When SrCr₂C₂ (space group #139) (ε_biax = -0.5% in the (001) plane) is calculated with vdW-DF-cx, the volume is 14 Å³/atom.
We ran r²SCAN on ScZrIn₆ (space group #123) and found that its volume is 22 Å³/atom.
When MgCd₃Zn₃Se₇ (space group #160) is calculated with PET-OMat-S (machine-learned potential), the volume is 27 Å³/atom.
When W₃B₂ (space group #127) is calculated with r2SCAN+SOC, the volume is 11 Å³/atom.
When Sr₂TiSnO₆ (space group #87) is calculated with HSE06, the volume is 12 Å³/atom.
We ran PBEsol on SrCdO₂ (space group #166) and found that its volume is 15 Å³/atom.
When MgTiIrRh (space group #216) is calculated with SevenNet-l3i5 (machine-learned potential), the volume is 15 Å³/atom.
We ran BLYP on Hf₅BN₄ (space group #87) (at a pressure of 6 GPa) and found that its volume is 12 Å³/atom.